{"compound": "rhenium-doped 2H-MoSe2 (P63/mmc) at a doping level of 6.7×10²⁰ atoms/cm³ (4.17% Mo-site substitution)", "system": "layered bulk crystal, periodic neutral dopants, pristine r2SCAN+rVV10 cell, no SOC", "method": "LAK on r2SCAN+rVV10 geometries", "remark": "not checked against measurements", "atom-projected weight of Re at the conduction band edge EC [%]": 7.8, "exchange splitting of the conduction band minimum (minority minus majority spin) [eV]": 0.025}